Compound, System, Theory, Remark, Result
"freestanding (0001)-oriented film of wurtzite ZnO (P63mc, 7 cation layers thick)", "2×2 cell, 2 OH⁻ on the positive face and 2 H⁺ on the negative face, 1 Be substituting Zn per 36 Å² cell, dopants in the outermost cation layer of the positive face", r²SCAN+rVV10, not checked against measurements, mean effective coordination number of Be 3.0; mean bond length of Be 1.601 Å; mean Bader charge of Be 1.73 e; mean change in the bond vectors far from the dopants 0.01 Å
"anatase TiO₂ (101) (bulk I41/amd, free-standing slab, 6 cation layers)", "2×1 cell, bare, 1 Be_Ti + 1 V_O per 39 Å² cell, dopants in the second cation layer", r²SCAN+rVV10, not checked against measurements, mean effective coordination number of Be 4.0; mean bond length of Be 1.657 Å; mean Bader charge of Be 1.74 e; shortest distance from Be to O vacancy 2.11 Å; mean change in the bond vectors far from the dopants 0.01 Å